Q: What does PBEsol+D3(BJ) give for Sn₂Zn₂P₃Sb in C2?
A: The theoretical VBM–CBM gap is 0.39 eV.

Task: estimate the GFN1-xTB (tight binding) result for 2H-SiGe (at 1 GPa).
Answer: softest optical mode frequency at q = 0 (negative if unstable) 60.56 cm⁻¹